DFT results

Calculations on O solute atom at the [001] symmetric tilt Σ5 (310) grain boundary in face-centred cubic Au (Au substitutional site, 0.8 Å off the boundary plane, 1 solute/0.54 nm²) with DFT (r2SCAN) (remark: this method missed its lab check; may depend strongly on the coverage) yield a solute segregation energy, referenced to an interstitial site in bulk Au (negative values favour segregation) of -0.46 eV.